Simulation summary

Compound & Space group & Theory & Result \\
\hline
SnGeSi7C3 & Cm & PET-OMat-S (machine-learned potential) & Voigt–Reuss–Hill shear modulus 59.56 GPa; Hill Young's modulus EH 150.2 GPa; maximum phonon frequency at Γ (simulation cell) 737.7 cm^-1; excess enthalpy over a mechanical mixture of Cm Ge2Si7C3 and Cm Sn2Si7C3 37.86 meV atom⁻¹; isotropic Poisson ratio (VRH) 0.261; HV (empirical estimate) 8.994 GPa \\
SnSi5C6 & R3 & DFT (PBEsol) & Voigt–Reuss–Hill shear modulus 160.3 GPa; Hill Young's modulus EH 381.3 GPa; elastic stiffness c11 447.3 GPa; elastic stiffness c12 107.5 GPa \\
InGa3 & I4/mmm & PET-OMat-S (machine-learned potential) & Voigt–Reuss–Hill shear modulus 5.61 GPa; Hill Young's modulus EH 16.15 GPa; elastic stiffness c11 64.14 GPa; elastic stiffness c12 56.89 GPa; elastic stiffness c13 25.31 GPa; elastic stiffness c33 60.80 GPa \\
Sc3Cu3Se4S2 & Cm & MACE-MPA-0 (machine-learned potential) & Voigt–Reuss–Hill shear modulus 29.64 GPa; Hill Young's modulus EH 77.92 GPa; maximum phonon frequency at Γ (simulation cell) 322.9 cm^-1; excess enthalpy over a mechanical mixture of P3m1 ScCuSe2 and P3m1 ScCuS2 3.165 meV atom⁻¹; isotropic Poisson ratio (VRH) 0.314; vL (polycrystal) 4.776 km s⁻¹ \\
PbSbO2I & P2_1/m & MACE-MPA-0 (machine-learned potential) & Voigt–Reuss–Hill shear modulus 15.95 GPa; Hill Young's modulus EH 40.57 GPa; isotropic Poisson ratio (VRH) 0.271; vL (polycrystal) 2.795 km s⁻¹; shear sound speed (polycrystalline) 1.566 km s⁻¹; ΘD (elastic) 177.7 K \\
MoWNi6Ga4 & I4/mmm & MACE-MPA-0 (machine-learned potential) & Voigt–Reuss–Hill shear modulus 61.53 GPa; Hill Young's modulus EH 166.8 GPa; maximum phonon frequency at Γ (simulation cell) 241.9 cm^-1; excess enthalpy over a mechanical mixture of P4/mmm WNi3Ga2 and P4/mmm MoNi3Ga2 -3.522 meV atom⁻¹; isotropic Poisson ratio (VRH) 0.355; vL (polycrystal) 5.236 km s⁻¹ \\
PtTeCl2 & P-1 & r2SCAN+rVV10 & Voigt–Reuss–Hill shear modulus 14.76 GPa; Hill Young's modulus EH 37.78 GPa; isotropic Poisson ratio (VRH) 0.280 \\
LiFeHf2O6 & R3 & MACE-MPA-0 (machine-learned potential) & Voigt–Reuss–Hill shear modulus 54.75 GPa; Hill Young's modulus EH 143.3 GPa; elastic stiffness c11 231.3 GPa; elastic stiffness c12 100.9 GPa; elastic stiffness c13 68.43 GPa; elastic stiffness c33 196.1 GPa \\
Nb2MoSi2 & P4/mbm & PET-OMat-S (machine-learned potential) & Voigt–Reuss–Hill shear modulus 111.6 GPa; Hill Young's modulus EH 282.3 GPa; elastic stiffness c11 343.4 GPa; elastic stiffness c12 146.6 GPa; elastic stiffness c13 134.9 GPa; elastic stiffness c33 288.8 GPa \\
sodium zinc arsenate (NaZnAsO4) & I-4 & DFT (PBEsol) & Voigt–Reuss–Hill shear modulus 15.24 GPa; Hill Young's modulus EH 39.53 GPa; elastic stiffness c11 70.19 GPa; elastic stiffness c12 30.59 GPa; elastic stiffness c13 30.36 GPa \\
Ag4Cd2SiGeS8 & Pm & PET-OMAD-S+D3(BJ) (machine-learned potential) & Voigt–Reuss–Hill shear modulus 15.19 GPa; Hill Young's modulus EH 42.35 GPa; maximum phonon frequency at Γ (simulation cell) 520.9 cm^-1; excess enthalpy over a mechanical mixture of Pmn21 Ag2CdSiS4 and Pmn21 Ag2CdGeS4 0.389 meV atom⁻¹; isotropic Poisson ratio (VRH) 0.394; vL (polycrystal) 4.176 km s⁻¹ \\
CaPb2SnS4 & P2/m & DFT (PBEsol) & Voigt–Reuss–Hill shear modulus 32.17 GPa; Hill Young's modulus EH 81.89 GPa; maximum phonon frequency at Γ (simulation cell) 246.7 cm^-1; isotropic Poisson ratio (VRH) 0.273; vL (polycrystal) 4.162 km s⁻¹; shear sound speed (polycrystalline) 2.327 km s⁻¹ \\